DFT results

With transition-state theory on r2SCAN+rVV10 with PBEsol's prefactor, we obtain for a single Co adatom on 1 ML pseudomorphic Ni/Cu(100) (remark: not checked against measurements; the added element's arrangement is assumed; the prefactor is assumed, and may be tenfold off) a rate per path of the adatom exchange mechanism with a surface-layer atom at 25 °C of 0.20 s⁻¹, a rate per path of the adatom exchange mechanism with a surface-layer atom at 100 °C of 96 s⁻¹, a rate per path of the adatom exchange mechanism with a surface-layer atom at 250 °C of 110000 s⁻¹ and a rate per path of the adatom exchange mechanism with a surface-layer atom at 400 °C of 5.4e+06 s⁻¹.